{"compound": "InGaZnO4 in a low-density amorphous state at 5.24 g/cm³", "system": "Ga atom (with a share of the trapped electrons; neighbours O at 1.86, 1.87 and 1.91 Å; nearest metal In at 2.64 Å; 2.85 Å from the defect) at interstitial H (charge -1; as a hydroxyl; nearest metals Zn at 2.7 Å, In at 2.8 Å, Ga at 2.8 Å, In at 3.0 Å and Zn at 3.1 Å)", "method": "LAK ΔSCF on r2SCAN geometries", "remark": "not checked against measurements; a learned potential made the glass; metals trap two of the electrons, and in HSE06 such forms are almost never as stable as charge +1; includes a lasting rearrangement of the glass; without the cell's charged background, about 0.2 eV higher per unit of positive charge", "ΔE_B(Ga 2p) with respect to the pristine-film Ga average [eV]": -0.61}
{"compound": "amorphous In-Ga-Zn oxide (In:Ga:Zn = 1:2:1)", "system": "Ga atom (with a share of the trapped electrons; neighbours O at 1.90, 1.90 and 1.91 Å; nearest metal In at 2.68 Å; 1.75 Å from the defect) at an O vacancy holding one H (charge -1; as H on metal; the missing O was bonded to 1 In and 2 Ga; nearest metals In at 1.6 Å, Ga at 1.7 Å, Ga at 2.0 Å, Zn at 3.4 Å and In at 3.8 Å)", "method": "HSE06 ΔSCF on r2SCAN geometries", "remark": "not checked against measurements; a learned potential made the glass; metals trap two of the electrons, and in HSE06 such forms are almost never as stable as charge +1; without the cell's charged background, about 0.2 eV higher per unit of positive charge", "ΔE_B(Ga 2p) with respect to the pristine-film Ga average [eV]": -0.51}
{"compound": "In-Ga-Zn oxide (amorphous, 1:3:6 metal atomic ratio)", "system": "random atom, pristine", "method": "LAK ΔSCF on r2SCAN geometries", "remark": "not checked against measurements; a learned potential made the glass", "ΔE_B(Ga 2p) relative to the Ga average in the defect-free film (mean of 8 sites) [eV]": -0.06, "Ga 2p BE shift vs. the defect-free film's Ga mean (lowest of 8 sites) [eV]": -0.36, "Ga 2p chemical shift with respect to the average Ga 2p binding energy in the defect-free film, highest of 8 sites [eV]": 0.38, "1σ spread of the Ga 2p core-level binding-energy shift over 8 sites [eV]": 0.22, "ΔE_B(In 3d) relative to the In average in the defect-free film (mean of 8 sites) [eV]": 0.09, "In 3d BE shift vs. the defect-free film's In mean (lowest of 8 sites) [eV]": -0.14}
{"compound": "Ga2O3 in the amorphous phase", "system": "Ga atom (neighbours O at 1.85, 1.89 and 1.93 Å; H at 1.69 and 1.81 Å; nearest metal Ga at 3.15 Å; 1.57 Å from the defect) at an O vacancy holding two H (charge 0; as two H on metals; the missing O was bonded to 3 Ga; nearest metals Ga at 1.6 Å, Ga at 1.8 Å, Ga at 2.7 Å, Ga at 2.8 Å and Ga at 3.4 Å)", "method": "HSE06 ΔSCF on r2SCAN geometries", "remark": "not checked against measurements; a learned potential made the glass", "ΔE_B(Ga 2p) with respect to the pristine-film Ga average [eV]": 0.07}
{"compound": "In-Ga-Zn oxide (amorphous, 2:2:1 metal atomic ratio)", "system": "Ga atom (neighbours O at 1.82, 1.84, 1.85 and 1.87 Å; nearest metal Ga at 3.16 Å), pristine, quenched model 3", "method": "HSE06 ΔSCF on r2SCAN geometries", "remark": "not checked against measurements; a learned potential made the glass", "ΔE_B(Ga 2p) with respect to the pristine-film Ga average [eV]": -0.16}
{"compound": "amorphous HfO2 on amorphous InGaZn4O7", "system": "Ga atom (bonded to 3 O at 1.80 to 1.87 Å and 1 F at 1.91 Å; bonded to the added F; 0.4 Å into the amorphous InGaZn4O7 from the interface) at an O vacancy with added F (charge +1; 0.3 Å into the amorphous InGaZn4O7 from the interface) in a stack", "method": "HSE06 ΔSCF", "remark": "atoms' shifts narrowly missed their lab check; one small model of the interface", "Ga 2p chemical shift relative to the same atom in the absence of the defect [eV]": 0.69}
{"compound": "In-Ga-Zn oxide (amorphous, 2:1:3 metal atomic ratio)", "system": "Ga atom (neighbours O at 1.84, 1.85 and 1.86 Å; H at 1.61 Å; nearest metal In at 3.03 Å; 1.61 Å from the defect) at an O vacancy holding two H (charge 0; as two H on metals; the missing O was bonded to 1 In, 1 Ga and 2 Zn; nearest metals Ga at 1.9 Å, Zn at 2.1 Å, Zn at 2.1 Å, In at 2.4 Å and Zn at 3.3 Å)", "method": "HSE06 ΔSCF on r2SCAN geometries", "remark": "not checked against measurements; a learned potential made the glass", "ΔE_B(Ga 2p) with respect to the pristine-film Ga average [eV]": 0.09}
{"compound": "a-HfO2-coated a-InGa3Zn2O8", "system": "Ga atom (bonded to 4 O at 1.84 to 1.87 Å; 3.9 Å into the amorphous InGa3Zn2O8 from the interface) in a stack", "method": "HSE06 ΔSCF", "remark": "atoms' shifts narrowly missed their lab check; one small model of the interface", "Ga 2p chemical shift from the average binding energy in the bulk-like region of the amorphous InGa3Zn2O8 [eV]": -0.48}
{"compound": "In-Ga-Zn oxide (amorphous, 3:1:2 metal atomic ratio)", "system": "Ga atom (neighbours O at 1.83, 1.84, 1.87 and 1.89 Å; nearest metal Ga at 2.78 Å), pristine, quenched model 6", "method": "LAK ΔSCF on r2SCAN geometries", "remark": "not checked against measurements; a learned potential made the glass", "ΔE_B(Ga 2p) with respect to the pristine-film Ga average [eV]": 0.08}
{"compound": "In-Ga-Zn oxide (amorphous, 1:3:2 metal atomic ratio)", "system": "Ga atom (neighbours O at 1.84, 1.85, 1.85 and 1.87 Å; nearest metal Ga at 2.96 Å), pristine, quenched model 7", "method": "r2SCAN ΔSCF", "remark": "not checked against measurements; a learned potential made the glass", "ΔE_B(Ga 2p) with respect to the pristine-film Ga average [eV]": 0.10}
{"compound": "Al0.25Ga0.75N grown pseudomorphically on GaN(0001)", "system": "Ga atom (bonded to 4 N at 1.95 to 1.96 Å; 6.1 Å into the Al0.25Ga0.75N from the interface at the N face (000-1) of GaN) in a stack", "method": "r2SCAN ΔSCF on HSE06 geometries", "remark": "atoms' shifts narrowly missed their lab check; one small model of the interface; the alloy is an ordered stand-in; includes this model's interface dipole", "Ga 2p BE shift (reference: mean peak position inside the GaN) [eV]": 0.10}
{"compound": "amorphous In-Ga mixed oxide with a molar In-to-Ga ratio of 3:1", "system": "Ga atom (neighbours O at 1.87, 1.89 and 1.89 Å; H at 1.53 Å; nearest metal In at 3.00 Å; 1.53 Å from the defect) at interstitial H (charge -1; as H on metal; nearest metals Ga at 1.5 Å, In at 2.3 Å, In at 2.5 Å, In at 3.3 Å and Ga at 3.4 Å)", "method": "LAK ΔSCF on r2SCAN geometries", "remark": "not checked against measurements; a learned potential made the glass; usually not the lowest form at this charge; includes a lasting rearrangement of the glass; without the cell's charged background, about 0.2 eV higher per unit of positive charge", "ΔE_B(Ga 2p) with respect to the pristine-film Ga average [eV]": -0.36}
{"compound": "In-Ga-Zn oxide (amorphous, 2:3:1 metal atomic ratio)", "system": "nearest metal to an H on metal at an O vacancy holding one H (charge -1; with two electrons trapped on metals)", "method": "r2SCAN ΔSCF", "remark": "not checked against measurements; a learned potential made the glass; without the cell's charged background, about 0.2 eV higher per unit of positive charge; most sites may ionize in a larger cell; some sites include a lasting rearrangement of the glass; most sites are probably less stable than at charge +1", "mean Ga 2p core-level binding-energy shift over 6 Ga sites (relative to the Ga mean in the defect-free film) [eV]": -0.08, "lowest Ga 2p binding energy shift among 6 Ga sites with respect to the Ga average in the defect-free film [eV]": -0.37, "maximum ΔE_B(Ga 2p) over 6 Ga-occupied sites, referenced to the mean for Ga in the defect-free film [eV]": 0.34}
{"compound": "α-GaN", "system": "defect pair of a F atom occupying a N lattice site and a vacancy on the Ga sublattice, charge -1, atom: Ga with 3 N at 1.89 to 1.91 Å and 1 F at 2.06 Å, 2.1 Å from the defect", "method": "HSE06 ΔSCF on r2SCAN geometries", "remark": "such values missed their lab check, which had only other elements", "Ga 2p core-level shift relative to the perfect crystal [eV]": 0.65}
{"compound": "amorphous Ga-Zn mixed oxide with a molar Ga-to-Zn ratio of 1:2", "system": "Ga atom (neighbours O at 1.81, 1.84, 1.86 and 1.88 Å; nearest metal Zn at 2.79 Å; 2.88 Å from the defect) at an O vacancy (charge +2; the missing O was bonded to 2 Ga and 2 Zn; nearest metals Zn at 1.6 Å, Zn at 2.1 Å, Ga at 2.4 Å, Ga at 2.9 Å and Zn at 3.1 Å)", "method": "HSE06 ΔSCF on r2SCAN geometries", "remark": "not checked against measurements; a learned potential made the glass; includes a lasting rearrangement of the glass; without the cell's charged background, about 0.2 eV higher per unit of positive charge", "ΔE_B(Ga 2p) with respect to the pristine-film Ga average [eV]": 0.16}
{"compound": "amorphous Ga-Zn mixed oxide with a molar Ga-to-Zn ratio of 1:1", "system": "Ga atom (with a share of the trapped electrons; neighbours O at 1.82, 1.87 and 1.99 Å; nearest metal Zn at 2.62 Å; 1.5 Å from the defect) at an O vacancy holding one H (charge -1; as H on metal; the missing O was bonded to 1 Ga and 3 Zn; nearest metals Ga at 1.5 Å, Zn at 1.7 Å, Zn at 1.8 Å, Zn at 2.0 Å and Ga at 3.3 Å)", "method": "HSE06 ΔSCF on r2SCAN geometries", "remark": "not checked against measurements; a learned potential made the glass; metals trap two of the electrons, and in HSE06 such forms are almost never as stable as charge +1; without the cell's charged background, about 0.2 eV higher per unit of positive charge", "ΔE_B(Ga 2p) with respect to the pristine-film Ga average [eV]": -0.56}